amorphous In-Ga-O with In:Ga = 2:1, O atom (neighbours Ga at 1.83 Å (which has 4 O), Ga at 1.96 Å (6 O), In at 2.16 Å (6 O)), non-defective cell, melt-quench realization 2 by HSE06 ΔSCF on r²SCAN geometries (remark: not checked against measurements; a learned potential made the glass) → O 1s BE shift vs. mean O BE of the defect-free film 0.61 eV
m-zirconium(IV) oxide, oxygen vacancy (V_O), charge +2, on the O site with 3 Zr at 2.05 to 2.16 Å, atom: O with 4 Zr at 2.10 to 2.39 Å, 2.2 Å from the defect by PBEsol ΔSCF on r²SCAN geometries (remark: such values missed their lab check) → O 1s XPS chemical shift vs. the equivalent site in the defect-free crystal 0.71 eV, O 1s BE shift referenced to the mean over O sites in the pristine host 0.94 eV
underdense amorphous InGaZnO₄ of density 5.53 g/cm³, hydroxyl's O at an O vacancy holding two H (charge +2) by r²SCAN ΔSCF (remark: a learned potential made the glass; without the cell's charged background, about 0.2 eV higher per unit of positive charge; some sites include a lasting rearrangement of the glass) → average O 1s chemical shift from the mean oxygen binding energy in the defect-free film (8 sites) 1.76 eV, minimum ΔEB(O 1s) over 8 sites, referenced to the mean for O in the defect-free film 1.07 eV, O 1s core-level binding energy shift relative to the O average in the defect-free film (maximum over 8 sites) 2.36 eV
amorphous In-Ga oxide (In:Ga = 1:5), O atom (of a hydroxyl; neighbours Ga at 2.00 Å (which has 4 O), In at 2.05 Å (6 O); H at 0.979 Å; 0.98 Å from the defect) at interstitial H (charge -1; as a hydroxyl; nearest metals Ga at 2.5 Å, In at 2.6 Å, Ga at 2.7 Å, Ga at 3.0 Å and Ga at 3.1 Å) by HSE06 ΔSCF on r²SCAN geometries (remark: a learned potential made the glass; metals trap two of the electrons, and in HSE06 such forms are almost never as stable as charge +1; without the cell's charged background, about 0.2 eV higher per unit of positive charge) → O 1s BE shift vs. mean O BE of the defect-free film 0.19 eV
zinc-blende SiGe (F-43m), interstitial O next to interstitial O, an ordered alloy, charge 0, atom: O with 1 Si at 1.62 Å and 1 Ge at 1.84 Å, part of the defect by HSE06 ΔSCF on r²SCAN geometries (remark: such values missed their lab check; one k-point can split like atoms by about 0.3 eV) → O 1s core-level shift with respect to the oxygen interstitial in the 0 charge state -0.04 eV
HfO₂ on Si(001) with an interfacial SiO₂ layer, O atom (bonded to 2 Si at 1.64 to 1.67 Å with an angle of 141°; 3.4 Å from the defect's centre; 1.0 Å into the amorphous SiO2 from the Si/SiO2 interface at the channel's upper face) at a Si dangling bond (backed by three Si) (charge 0; spin moment 1 μB; 0.6 Å into the Si from the Si/SiO2 interface at the channel's upper face) in a stack by HSE06 ΔSCF (remark: atoms' shifts narrowly missed their lab check; one small model of the interface; the mean of any spin-split line) → ΔEB(O 1s) relative to the same atom in the defect-free system -0.01 eV
amorphous In-Ga-O with In:Ga = 1:1, O atom (neighbours In at 2.04 Å (which has 6 O), In at 2.14 Å (5 O), In at 2.15 Å (7 O); 3.4 Å from the defect) at an O vacancy (charge 0; the missing O was bonded to 1 In and 2 Ga; nearest metals Ga at 1.4 Å, Ga at 1.6 Å, In at 2.6 Å, In at 3.8 Å and In at 3.9 Å) by LAK ΔSCF on r²SCAN geometries (remark: not checked against measurements; a learned potential made the glass) → O 1s BE shift vs. mean O BE of the defect-free film -0.65 eV
Si₄O₅N₂-on-silicon system with (001) substrate orientation, O atom (bonded to 2 Si at 1.62 to 1.66 Å with an angle of 121°; 3.3 Å from the defect's centre; 1.8 Å into the Si from the interface) at a Si dangling bond (backed by three Si, a model of the Pb1 centre) (charge +1; 1.4 Å into the Si from the interface) in a stack by HSE06 ΔSCF (remark: atoms' shifts narrowly missed their lab check; one small model of the interface; includes this model's interface dipole) → EB − ⟨EB⟩ for O 1s (average taken inside the amorphous Si₄O₅N₂ without the defect) -0.89 eV
amorphous In-Ga-Zn oxide (In:Ga:Zn = 2:3:1), O atom (of a hydroxyl; neighbours In at 2.14 Å (which has 5 O), In at 2.31 Å (6 O), In at 2.38 Å (6 O); H at 0.977 Å; 0.98 Å from the defect) at an O vacancy holding two H (charge +2; as one H on metal and a hydroxyl; the missing O was bonded to 2 In, 1 Ga and 1 Zn; nearest metals Ga at 1.8 Å, In at 2.2 Å, Zn at 2.5 Å, In at 2.5 Å and In at 3.6 Å) by r²SCAN ΔSCF (remark: a learned potential made the glass; without the cell's charged background, about 0.2 eV higher per unit of positive charge) → O 1s BE shift vs. mean O BE of the defect-free film 1.49 eV
HfO₂ (amorphous) on WS₂ (monolayer), O atom (bonded to 1 H at 0.97 Å and 3 Hf at 2.42 to 2.49 Å; 1.8 Å into the amorphous HfO2 from the interface) in a stack by r²SCAN ΔSCF on HSE06+D3(BJ) geometries (remark: atoms' shifts narrowly missed their lab check; one small model of the interface) → ΔEB(O 1s) referenced to the average line position inside the a-HfO₂ layer 1.84 eV
amorphous In-Zn-O with In:Zn = 1:1, O atom (neighbours Zn at 2.05 Å (which has 4 O), Zn at 2.07 Å (4 O), In at 2.26 Å (6 O), In at 2.37 Å (6 O); 3.35 Å from the defect) at an O vacancy holding one H (charge -1; as H on metal; the missing O was bonded to 4 In; nearest metals In at 1.9 Å, In at 2.1 Å, In at 2.3 Å, In at 2.6 Å and Zn at 3.1 Å) by r²SCAN ΔSCF (remark: not checked against measurements; a learned potential made the glass; it may ionize in a larger cell; metals trap two of the electrons, and in HSE06 such forms are almost never as stable as charge +1; without the cell's charged background, about 0.2 eV higher per unit of positive charge) → O 1s BE shift vs. mean O BE of the defect-free film -0.73 eV
all-amorphous Al₂O₃-on-InGa₃Zn₂O₈ stack, O atom (bonded to 3 Al at 1.78 to 1.95 Å and 1 Zn at 2.01 Å; 1.1 Å into the amorphous Al2O3 from the interface) in a stack by PBEsol ΔSCF on HSE06 geometries (remark: atoms' shifts narrowly missed their lab check; one small model of the interface; includes this model's interface dipole) → ΔEB(O 1s) referenced to the average line position inside the a-InGa₃Zn₂O₈ layer 0.62 eV, initial-state (IS) term of the O 1s core-level shift (CLS) with the mean line inside the amorphous InGa₃Zn₂O₈ taken as zero -0.31 eV, ΔBE(O 1s) from final-state screening (vs. a-InGa₃Zn₂O₈ interior average) 0.93 eV
amorphous In-Ga-Zn oxide (In:Ga:Zn = 3:1:2), O atom (of a hydroxyl; neighbours In at 2.12 Å (which has 5 O), In at 2.14 Å (5 O); H at 0.981 Å; 0.98 Å from the defect) at interstitial H (charge +1; as a hydroxyl; nearest metals In at 2.6 Å, In at 2.7 Å, In at 2.7 Å, Zn at 2.9 Å and Ga at 3.0 Å) by HSE06 ΔSCF on r²SCAN geometries (remark: a learned potential made the glass; the structure isn't a minimum in HSE06; without the cell's charged background, about 0.2 eV higher per unit of positive charge) → O 1s BE shift vs. mean O BE of the defect-free film 1.46 eV
amorphous SiO2 between Ru(0001) electrodes with 1.1 more O per nm², O atom (bonded to 1 Si at 1.64 Å and 2 Ru at 2.17 to 2.24 Å; 1.7 Å into the amorphous SiO2 from the electrode's outer plane) in a stack by PBEsol ΔSCF on r²SCAN geometries (remark: atoms' shifts narrowly missed their lab check; one small model of the interface; the shift's zero is unsure by a few tenths of an eV) → O 1s binding energy shift relative to the average in amorphous SiO₂ at 3 to 5.5 Å from the metal -1.57 eV, O 1s BE shift excluding final-state screening, referenced to the mean line of the amorphous SiO₂ region 3 to 5.5 Å from the metal 0.29 eV, final-state screening component of the O 1s XPS shift relative to the mean line 3–5.5 Å into the amorphous SiO₂ from the metal -1.86 eV
amorphous In-Ga-Zn oxide (In:Ga:Zn = 1:1:2), O atom (neighbours Ga at 1.84 Å (which has 4 O), Ga at 1.89 Å (5 O), Zn at 1.92 Å (5 O)), defect-free, quenched sample 2 by HSE06 ΔSCF on r²SCAN geometries (remark: not checked against measurements; a learned potential made the glass) → O 1s BE shift vs. mean O BE of the defect-free film 0.06 eV
alpha-Al2O3 (R-3c), Ge on Al's site next to Si on Al's site, charge -2, atom: O with 1 Si at 1.63 Å and 2 Al at 1.84 to 1.86 Å, 1.6 Å from the defect by r²SCAN ΔSCF (remark: such values missed their lab check) → ΔEB(O 1s) relative to the perfect crystal -0.18 eV, initial-state term of ΔEB(O 1s) (defective minus perfect crystal) -0.17 eV, core-hole screening component of the oxygen 1s XPS chemical shift vs. the defect-free crystal -0.01 eV
amorphous Ga₂O₃ (a-Ga₂O₃), O atom (neighbours Ga at 1.83 Å (which has 4 O), Ga at 1.86 Å (4 O), Ga at 1.96 Å (6 O); 3.93 Å from the defect) at an O vacancy holding one H (charge -1; as H on metal; the missing O was bonded to 4 Ga; nearest metals Ga at 1.2 Å, Ga at 1.5 Å, Ga at 3.2 Å, Ga at 3.4 Å and Ga at 3.4 Å) by r²SCAN ΔSCF (remark: not checked against measurements; a learned potential made the glass; metals trap two of the electrons, and in HSE06 such forms are almost never as stable as charge +1; without the cell's charged background, about 0.2 eV higher per unit of positive charge) → O 1s BE shift vs. mean O BE of the defect-free film -0.55 eV
quartz (silicon(IV) oxide) (P3₂21), magnesium substituting for silicon next to hydrogen at an interstitial site (Mg_Si–Hᵢ), charge -1, atom: O with 1 Si at 1.56 Å and 1 Mg at 1.84 Å, 1.8 Å from the defect by PBEsol ΔSCF on r²SCAN geometries (remark: such values missed their lab check) → ΔEB(O 1s) relative to the perfect crystal -3.17 eV
amorphous In-Zn-O with In:Zn = 5:1, O atom (neighbours Zn at 1.98 Å (which has 4 O), In at 2.09 Å (6 O), In at 2.14 Å (4 O), In at 2.58 Å (5 O); 3.72 Å from the defect) at an O vacancy holding two H (charge 0; as two H on metals; the missing O was bonded to 4 In and 1 Zn; nearest metals Zn at 1.7 Å, In at 2.4 Å, In at 2.6 Å, In at 2.7 Å and In at 2.7 Å) by LAK ΔSCF on r²SCAN geometries (remark: not checked against measurements; a learned potential made the glass) → O 1s BE shift vs. mean O BE of the defect-free film 0.02 eV
amorphous In-Ga-O with In:Ga = 3:1, O atom (neighbours Ga at 1.92 Å (which has 4 O), In at 2.07 Å (5 O), In at 2.24 Å (6 O)), non-defective cell, melt-quench realization 3 by r²SCAN ΔSCF (remark: not checked against measurements; a learned potential made the glass) → O 1s BE shift vs. mean O BE of the defect-free film 0.41 eV
monoclinic HfO2(010) between Pt(111) electrodes, O atom (bonded to 3 Hf at 2.04 to 2.08 Å; 3.8 Å into the monoclinic HfO2(010) from the electrode's outer plane) in a stack by r²SCAN ΔSCF (remark: atoms' shifts narrowly missed their lab check; one small model of the interface; the shift's zero is unsure by a few tenths of an eV) → O 1s peak shift towards higher binding energy from the average position in monoclinic HfO₂(010) at 3 to 5.5 Å from the metal surface -0.31 eV
monoclinic HfO2(010) between TiN(001) electrodes with 3.7 more O per nm², O atom (bonded to 1 Si at 1.67 Å and 2 Hf at 2.11 to 2.28 Å; bonded to the added Si; 2.0 Å into the monoclinic HfO2(010) from the electrode's outer plane) at Si on Ti's site (0.4 Å outside the electrode's outer plane) in a stack by PBEsol ΔSCF on r²SCAN geometries (remark: atoms' shifts narrowly missed their lab check; one small model of the interface; the shift's zero is unsure by a few tenths of an eV) → binding-energy shift of the O 1s photoelectron line from its mean position in defect-free m-HfO₂(010) at 3–5.5 Å from the metal 0.54 eV, O 1s binding energy shift due to initial-state effects, taking as reference the mean line 3 to 5.5 Å from the metal in the defect-free monoclinic HfO₂(010) film 0.45 eV, O 1s final-state shift relative to the mean line of defect-free monoclinic HfO₂(010) between 3 and 5.5 Å from the metal 0.09 eV
amorphous In-Ga-Zn oxide (In:Ga:Zn = 5:1:6), O atom (of a hydroxyl; neighbours Ga at 2.05 Å (which has 5 O), Zn at 2.12 Å (5 O), In at 2.22 Å (5 O); H at 0.984 Å; 0.98 Å from the defect) at interstitial H (charge +1; as a hydroxyl; nearest metals Zn at 2.6 Å, Ga at 2.7 Å, Zn at 2.8 Å, Zn at 2.8 Å and In at 2.9 Å) by HSE06 ΔSCF on r²SCAN geometries (remark: a learned potential made the glass; without the cell's charged background, about 0.2 eV higher per unit of positive charge) → O 1s BE shift vs. mean O BE of the defect-free film 2.14 eV
amorphous In₂O₃ (a-In₂O₃), O atom (neighbours In at 2.11 Å (which has 5 O), In at 2.11 Å (5 O), In at 2.15 Å (5 O), In at 2.30 Å (5 O)), non-defective cell, melt-quench realization 3 by HSE06 ΔSCF on r²SCAN geometries (remark: not checked against measurements; a learned potential made the glass) → O 1s BE shift vs. mean O BE of the defect-free film 0.75 eV
Al₀.₂₅Ga₀.₇₅N(0001)–Al₂O₃ interface structure, O atom (bonded to 4 Al at 1.78 to 2.07 Å; 4.9 Å into the amorphous Al2O3 from the interface at the Ga face (0001) of Al0.25Ga0.75N) in a stack by HSE06 ΔSCF (remark: atoms' shifts narrowly missed their lab check; one small model of the interface; the glass has partly ordered) → ΔEB(O 1s) referenced to the average line position inside the a-Al₂O₃ layer -0.10 eV
amorphous multicomponent oxide with In, Ga and Zn cations in a mole ratio of 2:1:3, O atom (neighbours Zn at 2.01 Å (which has 4 O), In at 2.14 Å (5 O), In at 2.14 Å (5 O), In at 2.37 Å (5 O)), non-defective cell, melt-quench realization 2 by r²SCAN ΔSCF (remark: not checked against measurements; a learned potential made the glass) → O 1s BE shift vs. mean O BE of the defect-free film -0.01 eV
amorphous In-Ga-Zn oxide (In:Ga:Zn = 1:3:2), O atom (neighbours Ga at 1.82 Å (which has 4 O), Ga at 1.92 Å (4 O), Zn at 1.99 Å (4 O)), defect-free, quenched sample 5 by HSE06 ΔSCF on r²SCAN geometries (remark: not checked against measurements; a learned potential made the glass) → O 1s BE shift vs. mean O BE of the defect-free film -0.39 eV
4H-SiC (P63mc), interstitial O next to interstitial O, 4H polytype, charge -2, atom: O with 4 Si at 1.77 to 1.88 Å and 1 O at 2.30 Å, part of the defect by PBEsol ΔSCF on r²SCAN geometries (remark: such values missed their lab check) → O 1s XPS chemical shift vs. O on the C site (q = +2) -4.22 eV
amorphous Ga-Zn-O with Ga:Zn = 1:1, O atom (of a hydroxyl; neighbours Ga at 1.88 Å (which has 4 O), Zn at 2.07 Å (5 O), Zn at 2.27 Å (5 O); H at 1.001 Å; 1.0 Å from the defect) at interstitial H (charge +1; as a hydroxyl; nearest metals Ga at 2.2 Å, Zn at 2.4 Å, Zn at 2.5 Å, Zn at 2.6 Å and Ga at 2.7 Å) by HSE06 ΔSCF on r²SCAN geometries (remark: a learned potential made the glass; without the cell's charged background, about 0.2 eV higher per unit of positive charge) → O 1s BE shift vs. mean O BE of the defect-free film 1.95 eV
Ru(0001)-(2×2) with 0.25 ML of O in hcp sites, O atom (bonded to 2 O) of intact adsorbed O3, adsorbed at an areal density of 0.99/nm² by PBEsol ΔSCF on r²SCAN+rVV10 geometries (remark: not checked against measurements; at best metastable, as a reacted form is lower) → core-level O 1s binding-energy shift (relative to O bonded to 2 O in gaseous O3, after adding the adsorbate-free surface's work function) -9.56 eV
wurtzite beryllium monoxide, beryllium–oxygen divacancy (V_Be–V_O), charge 0, atom: O with 3 Be at 1.54 to 1.56 Å, 1.8 Å from the defect by r²SCAN ΔSCF (remark: such values missed their lab check) → ΔEB(O 1s) relative to the perfect crystal -1.73 eV, initial-state term of ΔEB(O 1s) (defective minus perfect crystal) -1.80 eV, core-hole screening component of the oxygen 1s XPS chemical shift vs. the defect-free crystal 0.07 eV
amorphous Ga-Zn-O with Ga:Zn = 5:1, O atom (of a hydroxyl; neighbours Ga at 1.96 Å (which has 5 O), Ga at 2.02 Å (5 O), Ga at 2.30 Å (5 O); H at 0.974 Å; 0.97 Å from the defect) at interstitial H (charge -1; as a hydroxyl; nearest metals Ga at 2.5 Å, Ga at 2.6 Å, Ga at 2.6 Å, Ga at 2.7 Å and Ga at 2.8 Å) by HSE06 ΔSCF on r²SCAN geometries (remark: a learned potential made the glass; metals trap two of the electrons, and in HSE06 such forms are almost never as stable as charge +1; without the cell's charged background, about 0.2 eV higher per unit of positive charge) → O 1s BE shift vs. mean O BE of the defect-free film 1.72 eV